{"formula": "isolated system of one neutral platinum atom and one neutral mercury atom", "case": "lowest electronic state located, positive if the negative end points away from Hg", "xc": "scalar-relativistic r²SCAN", "dipole moment (1.6 Å apart) [D]": 0.46, "dipole moment (1.8 Å apart) [D]": 1.10, "dipole moment (2 Å apart) [D]": 1.43, "dipole moment (2.2 Å apart) [D]": 1.32, "dipole moment (2.4 Å apart) [D]": 1.14}
{"formula": "isolated system of one neutral beryllium atom and one neutral silicon atom", "case": "lowest electronic state located, positive if the negative end points away from Si", "xc": "scalar-relativistic r²SCAN", "dipole moment (0.6 Å apart) [D]": 1.40, "dipole moment (0.7 Å apart) [D]": 0.94, "dipole moment (0.8 Å apart) [D]": 0.55, "dipole moment (0.9 Å apart) [D]": 0.27, "dipole moment (1 Å apart) [D]": 0.10, "dipole moment (1.1 Å apart) [D]": -0.02}
{"formula": "gaseous ReBr6", "xc": "PBE0-D3(BJ)", "remark": "spin-orbit coupling is treated only roughly", "dipole moment [D]": 0.00, "HOMO energy [eV]": -7.90, "theoretical HOMO-LUMO gap [eV]": 1.95, "zero-point energy [kJ/mol]": 13.2, "standard entropy at 298 K [J/(mol K)]": 489, "harmonic wavenumber of the strongest infrared band [cm-1]": 247}
{"formula": "gaseous Ag(hfac)(NCMe)", "case": "NCMe: acetonitrile, hfac: hexafluoroacetylacetonato", "xc": "PBE0-D3(BJ)", "dipole moment [D]": 11.82, "HOMO energy [eV]": -6.77, "theoretical HOMO-LUMO gap [eV]": 5.16, "zero-point energy [kJ/mol]": 296.4, "standard entropy at 298 K [J/(mol K)]": 611, "harmonic wavenumber of the strongest infrared band [cm-1]": 1184}
{"formula": "gaseous GaClI2", "case": "name: chlorodiiodogallium", "xc": "ωB97M-V without VV10//ωB97X-D3(BJ)", "dipole moment [D]": 0.88}
{"formula": "gaseous IrH(NH2)Cp(CO)", "xc": "ωB97X-D3(BJ)", "dipole moment [D]": 2.68}
{"formula": "gaseous PdCp", "case": "name: (cyclopentadienyl)palladium", "xc": "ωB97M-V without VV10//ωB97X-D3(BJ)", "remark": "a structure keeps a stray imaginary mode", "dipole moment [D]": 1.65}
{"formula": "gaseous CoI(CO)2", "xc": "ωB97X-D3(BJ)", "dipole moment [D]": 4.72}
{"formula": "gaseous AlH2(NiPr2)", "xc": "PBE0-D3(BJ)", "dipole moment [D]": 1.30, "HOMO energy [eV]": -6.35, "theoretical HOMO-LUMO gap [eV]": 5.55, "zero-point energy [kJ/mol]": 548.2, "standard entropy at 298 K [J/(mol K)]": 423, "harmonic wavenumber of the strongest infrared band [cm-1]": 1924}
{"formula": "gaseous SiHCl2I", "xc": "ωB97X-D3(BJ)", "dipole moment [D]": 0.76}
{"formula": "gaseous [Mg(NEt2)2]2", "xc": "PBE0-D3(BJ)", "dipole moment [D]": 0.47, "HOMO energy [eV]": -4.99, "theoretical HOMO-LUMO gap [eV]": 4.67, "zero-point energy [kJ/mol]": 1455.9, "standard entropy at 298 K [J/(mol K)]": 815, "harmonic wavenumber of the strongest infrared band [cm-1]": 2911}
{"formula": "isolated system of one neutral strontium atom and one neutral rhodium atom", "case": "lowest electronic state located, positive if the negative end points away from Rh", "xc": "scalar-relativistic r²SCAN", "dipole moment (2.2 Å apart) [D]": -3.72}
{"formula": "an isolated pair of neutral Zn and Sr atoms", "case": "lowest electronic state found, positive if the Sr end is positive", "xc": "scalar-relativistic r²SCAN", "dipole moment (1.2 Å apart) [D]": 6.97, "dipole moment (1.3 Å apart) [D]": 7.15, "dipole moment (1.4 Å apart) [D]": 7.29, "dipole moment (1.5 Å apart) [D]": 7.42, "dipole moment (1.6 Å apart) [D]": 7.56, "dipole moment (1.8 Å apart) [D]": 7.89}
{"formula": "gaseous [InEt]2", "xc": "PBE0-D3(BJ)", "dipole moment [D]": 0.59, "HOMO energy [eV]": -5.22, "theoretical HOMO-LUMO gap [eV]": 3.08, "zero-point energy [kJ/mol]": 332.7, "standard entropy at 298 K [J/(mol K)]": 458, "harmonic wavenumber of the strongest infrared band [cm-1]": 536}
{"formula": "gaseous CH3SiH2CH2SiH2F", "xc": "ωB97X-D3(BJ)", "dipole moment [D]": 1.37}
{"formula": "isolated system of one neutral argon atom and one neutral osmium atom", "case": "lowest electronic state located, positive if the negative end points away from Os", "xc": "scalar-relativistic r²SCAN", "dipole moment (0.7 Å apart) [D]": 0.86, "dipole moment (0.8 Å apart) [D]": 2.80, "dipole moment (0.9 Å apart) [D]": -0.03, "dipole moment (1 Å apart) [D]": -0.30, "dipole moment (1.1 Å apart) [D]": 0.44, "dipole moment (1.2 Å apart) [D]": 0.62}
{"formula": "gaseous InCl2(OSiH3)", "xc": "PBE0-D3(BJ)", "dipole moment [D]": 0.24, "HOMO energy [eV]": -8.84, "theoretical HOMO-LUMO gap [eV]": 6.06, "zero-point energy [kJ/mol]": 81.5, "standard entropy at 298 K [J/(mol K)]": 405, "harmonic wavenumber of the strongest infrared band [cm-1]": 971}
{"formula": "gaseous aniline", "xc": "ωB97M-V without VV10//ωB97X-D3(BJ)", "dipole moment [D]": 1.51, "mean static electronic polarizability [Å³]": 12.1}
{"formula": "gaseous Zn(C2H5)(CH3)", "xc": "ωB97X-D3(BJ)", "dipole moment [D]": 0.09}
{"formula": "an isolated pair of neutral O and Ta atoms", "case": "lowest electronic state found, positive if the Ta end is positive", "xc": "scalar-relativistic r²SCAN", "dipole moment (0.5 Å apart) [D]": -0.31, "dipole moment (0.6 Å apart) [D]": 0.23, "dipole moment (0.7 Å apart) [D]": 0.54, "dipole moment (0.8 Å apart) [D]": -4.26, "dipole moment (0.9 Å apart) [D]": -3.54, "dipole moment (1 Å apart) [D]": -2.55}
{"formula": "an isolated pair of neutral H and S atoms", "case": "lowest electronic state found, positive if the S end is positive", "xc": "scalar-relativistic r²SCAN", "dipole moment (0.25 Å apart) [D]": -0.47, "dipole moment (0.3 Å apart) [D]": -0.42, "dipole moment (0.35 Å apart) [D]": -0.43, "dipole moment (0.4 Å apart) [D]": -0.48, "dipole moment (0.45 Å apart) [D]": -0.55, "dipole moment (0.5 Å apart) [D]": -0.61}
{"formula": "isolated system of one neutral chromium atom and one neutral hafnium atom", "case": "lowest electronic state located, positive if the negative end points away from Hf", "xc": "scalar-relativistic r²SCAN", "dipole moment (1.3 Å apart) [D]": -0.02, "dipole moment (1.4 Å apart) [D]": 0.26, "dipole moment (1.5 Å apart) [D]": -0.59, "dipole moment (1.6 Å apart) [D]": -0.54, "dipole moment (1.8 Å apart) [D]": -0.86, "dipole moment (2 Å apart) [D]": 0.83}
{"formula": "gaseous SbH2(OSiMe3)", "xc": "PBE0-D3(BJ)", "dipole moment [D]": 0.81, "HOMO energy [eV]": -7.42, "theoretical HOMO-LUMO gap [eV]": 6.36, "zero-point energy [kJ/mol]": 337.5, "standard entropy at 298 K [J/(mol K)]": 440, "harmonic wavenumber of the strongest infrared band [cm-1]": 939}
{"formula": "gaseous Ru(SiH2Cl)(PhEt)Cl", "case": "PhEt: ethylbenzene", "xc": "ωB97X-D3(BJ)", "dipole moment [D]": 5.83}